Crystal  Space group  Case  Theory  Remark  Result
CsLiH4SO5  Cm  -  r2SCAN+rVV10  doubtful  orientationally averaged effective hole mass (harmonic average) 3.173 m₀
ordered Ga0.625Sc0.375N  P3m1, no. 156  -  r2SCAN+SOC  -  orientationally averaged effective hole mass (harmonic average) 0.696 m₀
Na2Cu2MoO6  C2  -  DFT (PBEsol)  doubtful  orientationally averaged effective hole mass (harmonic average) 4.178 m₀
ordered Ga0.5In0.5CuO2  C2/m, no. 12  -  DFT-LDA  doubtful  orientationally averaged effective hole mass (harmonic average) 3.202 m₀
Na6Cl5Br  Cmmm, no. 65  (010) plane strained biaxially by -1.5%  r2SCAN meta-GGA  -  orientationally averaged effective hole mass (harmonic average) 1.387 m₀
willemite-II Si3N4  -  (111) plane strained biaxially by +2.4%  DFT (PBEsol)  doubtful  orientationally averaged effective hole mass (harmonic average) 1.201 m₀
RuAs2  Pnnm, no. 58  constrained to the RuP2 lattice  r2SCAN meta-GGA  -  orientationally averaged effective hole mass (harmonic average) 0.258 m₀
BaMn2HfO6  R3, no. 146  -  DFT (PBE)  -  orientationally averaged effective hole mass (harmonic average) 2.328 m₀; largest local spin magnetic moment μ_spin 4.287 μ_B
LaYO3  P3m1, no. 156  -  DFT (PBEsol)  -  orientationally averaged effective hole mass (harmonic average) 8.975 m₀
MoSeTe  P-6m2, no. 187  (0001) plane strained biaxially by +1.5%  r2SCAN meta-GGA  -  orientationally averaged effective hole mass (harmonic average) 0.851 m₀
Sr2ZrPbO6  P4/mmm, no. 123  -  DFT (PBE)  doubtful  orientationally averaged effective hole mass (harmonic average) 1.248 m₀
GaBN2  Pmm2, no. 25  constrained to the AlBN2 lattice  r2SCAN+D3(BJ)  doubtful  orientationally averaged effective hole mass (harmonic average) 0.732 m₀
ordered YSc0.5In0.5N2  P2/m, no. 10  -  DFT (PBEsol)  -  orientationally averaged effective hole mass (harmonic average) 0.396 m₀; modulus of rigidity (Hill average) 110.6 GPa; aggregate Young's modulus Y (VRH) 275.2 GPa; Poisson's ratio (Hill) 0.245; polycrystalline longitudinal sound velocity 7.240 km/s
In3P2As  P3m1, no. 156  -  rSCAN  -  orientationally averaged effective hole mass (harmonic average) 0.114 m₀
ordered W0.5Mo0.5S1.75Se0.25  P3m1, no. 156  (0001) plane strained biaxially by -0.5%  PBE+D3(BJ)  -  orientationally averaged effective hole mass (harmonic average) 0.856 m₀; strain energy Es 0.936 meV per atom; average in-plane stress (tensile positive) -1.485 GPa
ordered Zn0.5Cd0.5Se0.25Te0.75  R3m, no. 160  -  DFT (PBE)  -  orientationally averaged effective hole mass (harmonic average) 0.173 m₀; modulus of rigidity (Hill average) 17.55 GPa; aggregate Young's modulus Y (VRH) 46.10 GPa; C11 67.75 GPa; C12 28.48 GPa